Calculated properties

Q: What does r²SCAN give for Fe3Dy2Si5 in P4/mnc?
A: The average volume of dysprosium atoms by Bader partitioning is 15.1 Å^3, the average volume of iron atoms by Bader partitioning is 12.7 Å^3 and the average volume of silicon atoms by Bader partitioning is 15.4 Å^3.

Q: What does r²SCAN give for Ag2PdSr5 in Pbam?
A: The average volume of strontium atoms by Bader partitioning is 25.1 Å^3, the average volume of palladium atoms by Bader partitioning is 51.9 Å^3 and the average volume of silver atoms by Bader partitioning is 52.6 Å^3.

Task: estimate the r²SCAN result for K2PaNpN4 in P2/m.
Answer: average volume of potassium atoms by Bader partitioning 19.9 Å^3, average volume of protactinium atoms by Bader partitioning 17.7 Å^3, average volume of neptunium atoms by Bader partitioning 17.2 Å^3 and average volume of nitrogen atoms by Bader partitioning 16.5 Å^3

Task: estimate the r²SCAN result for Pt8MgSr3 in R3m.
Answer: average volume of strontium atoms by Bader partitioning 16.4 Å^3, average volume of magnesium atoms by Bader partitioning 7.2 Å^3 and average volume of platinum atoms by Bader partitioning 21.8 Å^3

Task: estimate the r²SCAN result for Sr2LiSi3 in Fddd.
Answer: average volume of lithium atoms by Bader partitioning 3.9 Å^3, average volume of strontium atoms by Bader partitioning 20.7 Å^3 and average volume of silicon atoms by Bader partitioning 32.9 Å^3

Task: estimate the r²SCAN result for ZrNpCe2N6 in P21/c.
Answer: average volume of cerium atoms by Bader partitioning 16.7 Å^3, average volume of neptunium atoms by Bader partitioning 14.2 Å^3, average volume of zirconium atoms by Bader partitioning 10.7 Å^3 and average volume of nitrogen atoms by Bader partitioning 13.4 Å^3

Q: What does r²SCAN give for In2Au2Ba in Pnma?
A: The average volume of barium atoms by Bader partitioning is 27.2 Å^3, the average volume of gold atoms by Bader partitioning is 29.0 Å^3 and the average volume of indium atoms by Bader partitioning is 23.0 Å^3.

Task: estimate the r2SCAN+rVV10 result for C22H18Ag4N4O8 in P-1.
Answer: average volume of silver atoms by Bader partitioning 19.3 Å^3, average volume of carbon atoms by Bader partitioning 8.5 Å^3, average volume of oxygen atoms by Bader partitioning 14.8 Å^3, average volume of nitrogen atoms by Bader partitioning 12.2 Å^3 and average volume of hydrogen atoms by Bader partitioning 5.8 Å^3